Simulation summary

When a Zn atom (bonded to 5 O at 2.02 to 2.16 Å) in amorphous Ga-Zn oxide (Ga:Zn = 5:1) (defect-free, quenched sample 7) is calculated with r2SCAN (remark: such values missed their lab check; a learned potential made the glass), the quadrupole coupling C_Q of ⁶⁷Zn is 25.4 MHz and the field-gradient asymmetry η is 0.22.
When a Zn atom (bonded to 4 O and 1 H; to 4 O without the defect; 1.81 Å from the defect) at an O vacancy holding two H (charge 0; as two H on metals; the missing O was bonded to 1 In and 3 Zn; nearest metals In at 2.0 Å, Zn at 2.1 Å, Zn at 2.1 Å, Zn at 2.3 Å and In at 3.3 Å) in indium zinc oxide (amorphous, 1 In per 3 Zn) is calculated with HSE06 on r²SCAN geometries (remark: such values missed their lab check; a learned potential made the glass), the quadrupole coupling C_Q of ⁶⁷Zn is 31.0 MHz.
When a Zn atom (bonded to 4 O; 2.78 Å from the defect) at interstitial H (charge -1; as H on metal; nearest metals Zn at 1.7 Å, In at 1.9 Å, Zn at 2.7 Å, Zn at 2.8 Å and Zn at 3.0 Å) in indium zinc oxide (amorphous, 1 In per 5 Zn) is calculated with r2SCAN (remark: such values missed their lab check; a learned potential made the glass; usually not the lowest form at this charge; includes a lasting rearrangement of the glass), the quadrupole coupling C_Q of ⁶⁷Zn is -18.9 MHz and the field-gradient asymmetry η is 0.45.
We ran HSE06 on r²SCAN geometries on a Zn atom (bonded to 3 O; to 4 O without the defect; 2.86 Å from the defect) at an O vacancy (charge +2; the missing O was bonded to 1 In, 2 Ga and 1 Zn; nearest metals In at 2.3 Å, Ga at 2.3 Å, Ga at 2.4 Å, Zn at 2.9 Å and Ga at 3.0 Å) in a-InGaZnO (In:Ga:Zn = 3:2:1) (remark: such values missed their lab check; a learned potential made the glass) and found that its quadrupole coupling C_Q of ⁶⁷Zn is 44.9 MHz.
We ran HSE06 on r²SCAN geometries on a Zn atom (bonded to 4 O; 2.92 Å from the defect) at an O vacancy with two H 3.6 and 3.9 Å away (charge +2; as one H on metal and a hydroxyl; the missing O was bonded to 1 In and 3 Zn; the metals nearest to the vacant site are Zn at 1.7 Å, Zn at 2.2 Å, Zn at 2.2 Å, In at 2.5 Å and Zn at 3.0 Å) in a-InGaZnO (In:Ga:Zn = 2:1:3) (remark: such values missed their lab check; a learned potential made the glass) and found that its quadrupole coupling C_Q of ⁶⁷Zn is -18.4 MHz.
When a Zn atom (bonded to 4 O; 4.00 Å from the defect) at an O vacancy holding one H (charge -1; as H on metal; the missing O was bonded to 1 Ga and 2 Zn; nearest metals Zn at 1.4 Å, Ga at 1.6 Å, Zn at 2.3 Å, Zn at 3.2 Å and Zn at 3.3 Å) in gallium zinc oxide (amorphous, 1 Ga per 2 Zn) is calculated with HSE06 on r²SCAN geometries (remark: such values missed their lab check; a learned potential made the glass; metals trap two of the electrons, and in HSE06 such forms are almost never as stable as charge +1), the quadrupole coupling C_Q of ⁶⁷Zn is 18.8 MHz.
When a Zn atom (bonded to 3 O; to 4 O without the defect; 1.99 Å from the defect) at an O vacancy with one H 2.8 Å away (charge -1; as H on metal; the missing O was bonded to 3 In; the metals nearest to the vacant site are In at 1.4 Å, Zn at 2.0 Å, Zn at 2.4 Å, In at 2.5 Å and Zn at 3.2 Å) in indium zinc oxide (amorphous, 2 In per 1 Zn) is calculated with HSE06 on r²SCAN geometries (remark: such values missed their lab check; a learned potential made the glass; the structure isn't a minimum in HSE06; it may ionize in a larger cell; metals trap two of the electrons, and in HSE06 such forms are almost never as stable as charge +1), the quadrupole coupling C_Q of ⁶⁷Zn is 19.8 MHz.
When a Zn atom (bonded to 4 O at 1.95 to 2.13 Å) in amorphous InGaZnO4 (cooled at 3 K/ps) (defect-free, quenched sample 6) is calculated with HSE06 on r²SCAN geometries (remark: such values missed their lab check; a learned potential made the glass), the quadrupole coupling C_Q of ⁶⁷Zn is -19.4 MHz.
When a Zn atom (bonded to 4 O; 3.88 Å from the defect) (the lower in coupling of 2 such) at an O vacancy (charge 0; the missing O was bonded to 4 Zn; nearest metals Zn at 1.6 Å, Zn at 1.7 Å, Zn at 1.8 Å, Zn at 2.4 Å and Zn at 3.4 Å) in indium zinc oxide (amorphous, 1 In per 2 Zn) is calculated with HSE06 on r²SCAN geometries (remark: such values missed their lab check; a learned potential made the glass), the quadrupole coupling C_Q of ⁶⁷Zn is 15.8 MHz.
We ran HSE06 on r²SCAN geometries on a Zn atom (bonded to 3 O; to 4 O without the defect; 1.89 Å from the defect) at an O vacancy (charge 0; the missing O was bonded to 1 Ga and 3 Zn; nearest metals Zn at 1.6 Å, Zn at 1.6 Å, Zn at 1.9 Å, Ga at 2.2 Å and Ga at 3.2 Å) in amorphous Ga-Zn oxide (Ga:Zn = 1:1) (remark: such values missed their lab check; a learned potential made the glass) and found that its quadrupole coupling C_Q of ⁶⁷Zn is 7.1 MHz.
We ran LAK on r²SCAN geometries on a Zn atom (bonded to 5 O; 3.28 Å from the defect) at an O vacancy (charge +2; the missing O was bonded to 2 In and 1 Zn; nearest metals Zn at 2.2 Å, In at 2.6 Å, In at 2.6 Å, Zn at 2.9 Å and In at 3.1 Å) in a-InGaZnO (In:Ga:Zn = 3:1:2) (remark: such values missed their lab check; a learned potential made the glass) and found that its quadrupole coupling C_Q of ⁶⁷Zn is 12.4 MHz.
We ran r2SCAN on a Zn atom (bonded to 4 O at 1.89 to 1.99 Å) in amorphous Ga-Zn oxide (Ga:Zn = 2:1) (defect-free, quenched sample 6) (remark: such values missed their lab check; a learned potential made the glass) and found that its quadrupole coupling C_Q of ⁶⁷Zn is 17.3 MHz and its field-gradient asymmetry η is 0.55.
When a Zn atom (bonded to 4 O; 3.88 Å from the defect) at interstitial H (charge -1; as H on metal; nearest metals Zn at 1.6 Å, Zn at 1.9 Å, In at 2.0 Å, Zn at 2.2 Å and In at 3.4 Å) in a-InGaZnO (In:Ga:Zn = 5:1:6) is calculated with HSE06 on r²SCAN geometries (remark: such values missed their lab check; a learned potential made the glass; usually not the lowest form at this charge), the quadrupole coupling C_Q of ⁶⁷Zn is -10.2 MHz.
When a Zn atom (bonded to 4 O; 3.92 Å from the defect) at an O vacancy holding one H (charge +1; as H on metal; the missing O was bonded to 3 In; nearest metals In at 1.9 Å, In at 2.3 Å, In at 2.6 Å, Zn at 3.3 Å and Zn at 3.3 Å) in indium zinc oxide (amorphous, 1 In per 1 Zn) is calculated with HSE06 on r²SCAN geometries (remark: such values missed their lab check; a learned potential made the glass; includes a lasting rearrangement of the glass), the quadrupole coupling C_Q of ⁶⁷Zn is 35.2 MHz.
We ran r2SCAN on a Zn atom (bonded to 4 O; 3.89 Å from the defect) at interstitial H (charge -1; as a hydroxyl; nearest metals In at 2.6 Å, In at 2.7 Å, In at 2.7 Å, In at 2.8 Å and In at 2.9 Å) in a-InGaZnO (In:Ga:Zn = 2:3:1) (remark: such values missed their lab check; a learned potential made the glass; it may ionize in a larger cell; metals trap two of the electrons, and in HSE06 such forms are almost never as stable as charge +1; includes a lasting rearrangement of the glass) and found that its quadrupole coupling C_Q of ⁶⁷Zn is -19.3 MHz and its field-gradient asymmetry η is 0.79.
When a Zn atom (bonded to 4 O at 1.90 to 2.05 Å) in a-InGaZnO (In:Ga:Zn = 1:1:4) (pristine structure from quench run 6) is calculated with r2SCAN (remark: such values missed their lab check; a learned potential made the glass), the quadrupole coupling C_Q of ⁶⁷Zn is -24.0 MHz and the field-gradient asymmetry η is 0.36.
When a Zn atom (bonded to 4 O; 3.79 Å from the defect) at an O vacancy (charge +2; the missing O was bonded to 1 In and 3 Zn; nearest metals Zn at 2.2 Å, Zn at 2.2 Å, Zn at 2.3 Å, In at 2.4 Å and Zn at 3.0 Å) in a-InGaZnO (In:Ga:Zn = 1:3:6) is calculated with r2SCAN (remark: such values missed their lab check; a learned potential made the glass; includes a lasting rearrangement of the glass), the quadrupole coupling C_Q of ⁶⁷Zn is 25.2 MHz and the field-gradient asymmetry η is 0.58.
When a Zn atom (bonded to 4 O at 1.98 to 2.12 Å) in gallium zinc oxide (amorphous, 1 Ga per 5 Zn) (pristine structure from quench run 3) is calculated with r2SCAN (remark: such values missed their lab check; a learned potential made the glass), the quadrupole coupling C_Q of ⁶⁷Zn is -22.4 MHz and the field-gradient asymmetry η is 0.67.
We ran r2SCAN on a Zn atom (bonded to 4 O at 1.94 to 2.08 Å) in a-InGaZnO (In:Ga:Zn = 2:1:2) (pristine structure from quench run 7) (remark: such values missed their lab check; a learned potential made the glass) and found that its quadrupole coupling C_Q of ⁶⁷Zn is -25.2 MHz and its field-gradient asymmetry η is 0.85.
When a Zn atom (bonded to 4 O; 3.86 Å from the defect) at interstitial H (charge -1; as a hydroxyl; nearest metals Ga at 2.4 Å, Ga at 2.4 Å, In at 2.8 Å, Ga at 2.9 Å and Ga at 3.0 Å) in a-InGaZnO (In:Ga:Zn = 1:2:1) is calculated with r2SCAN (remark: such values missed their lab check; a learned potential made the glass; it may ionize in a larger cell; metals trap two of the electrons, and in HSE06 such forms are almost never as stable as charge +1; includes a lasting rearrangement of the glass), the quadrupole coupling C_Q of ⁶⁷Zn is -19.3 MHz and the field-gradient asymmetry η is 0.67.
We ran r2SCAN on a Zn atom (bonded to 5 O at 2.00 to 2.31 Å) in a-InGaZnO (In:Ga:Zn = 1:4:1) (pristine structure from quench run 3) (remark: such values missed their lab check; a learned potential made the glass) and found that its quadrupole coupling C_Q of ⁶⁷Zn is 27.0 MHz and its field-gradient asymmetry η is 0.40.
We ran r2SCAN on a Zn atom (bonded to 3 O at 1.87 to 1.90 Å) in a-InGaZnO (In:Ga:Zn = 3:1:1) (pristine structure from quench run 5) (remark: such values missed their lab check; a learned potential made the glass) and found that its quadrupole coupling C_Q of ⁶⁷Zn is 54.3 MHz and its field-gradient asymmetry η is 0.13.
We ran r2SCAN on a Zn atom (bonded to 4 O; to 5 O without the defect; 3.75 Å from the defect) at interstitial H (charge -1; as a hydroxyl; nearest metals Zn at 2.2 Å, In at 2.4 Å, In at 2.5 Å, In at 2.7 Å and In at 3.1 Å) in amorphous In-Zn oxide (In:Zn = 5:1) (remark: such values missed their lab check; a learned potential made the glass; the structure isn't a minimum in HSE06; it may ionize in a larger cell; metals trap two of the electrons, and in HSE06 such forms are almost never as stable as charge +1; includes a lasting rearrangement of the glass) and found that its quadrupole coupling C_Q of ⁶⁷Zn is 18.8 MHz and its field-gradient asymmetry η is 0.57.